Calculations on BC₂V₆ (#148) with LDA (remark: doubtful: it includes the strain energy of another functional's geometry) yield a mixing energy relative to CV₂ and BV₂ in the P3̄m1 structure of 3.948 meV per atom.